Calculated properties

crystal, case, functional, remark, 0 K thermochemical threshold energy [eV]
the gas-phase dissociative ionization e⁻ + Nb(SH)2 → Nb(SH) + SH⁺ + 2 e⁻, -, CCSD(T)//ωB97X-D3(BJ), not checked against measurements, 14.13
"PF₃⁻ formation from gaseous Mo(CO)(PF₃) by electron-induced ion-pair dissociation, leaving Mo(CO)⁺", -, ωB97M-V//ωB97X-D3(BJ), "not checked against measurements; unsure, as CCSD(T) disagrees; a ground state's spin is unsure", 7.94
gas-phase electron-impact dissociative ionization IrO₂H₂ + e⁻ → H⁺ + IrO₂H + 2e⁻, -, CCSD(T)//ωB97X-D3(BJ), not checked against measurements; some of this molecule's thresholds have a large triples correction, 15.28
electron ionization of gaseous GaI with loss of a neutral iodine atom to leave Ga⁺ + 2e⁻, -, PBE0-D3(BJ)//ωB97X-D3(BJ), not checked against measurements, 9.53
the gas-phase dissociative ionization e⁻ + PO2Cl → PO2⁺ + Cl + 2 e⁻, -, PBE0-D3(BJ)//ωB97X-D3(BJ), not checked against measurements, 14.40
gas-phase ion-pair formation e⁻ + AlMe(nPr) → AlMe⁺ + nPr⁻ + e⁻, -, CCSD(T)//ωB97X-D3(BJ), not checked against measurements, 9.49
gas-phase ion-pair formation e⁻ + BCl2(OtBu) → BCl(OtBu)⁺ + Cl⁻ + e⁻, -, r2SCAN-D4//ωB97X-D3(BJ), not checked against measurements, 7.55
gas-phase DI channel e⁻ + MoHCl₃ → 2e⁻ + MoCl₃⁺ + H, -, r2SCAN-D4//ωB97X-D3(BJ), not checked against measurements, 11.27
gas-phase dissociative ionization e⁻ + GeMe2(SiH3) → GeMe2⁺ + SiH3 + 2 e⁻, -, B2GP-PLYP-D3(BJ)//ωB97X-D3(BJ), not checked against measurements, 9.76
gas-phase dissociative electron attachment e⁻ + ZrCl3(NHMe) → ZrCl3⁻ + NHMe, -, PBE0-D3(BJ)//ωB97X-D3(BJ), not checked against measurements; a ground state's spin is unsure, 2.65
"gas-phase dissociative ionization e⁻ + 1,4-C6H4(NH2)2 → C6H7N2⁺ (SMILES [NH]c1ccc(N)cc1) + H + 2 e⁻", "parent molecule: 1,4-diaminobenzene", ωB97M-V//ωB97X-D3(BJ), -, 10.27
gas-phase dissociative ionization e⁻ + Ge(CH2tBu)Cl3 → Ge(CH2tBu)Cl2 + Cl⁺ + 2 e⁻, -, PBE0-D3(BJ)//ωB97X-D3(BJ), not checked against measurements, 16.88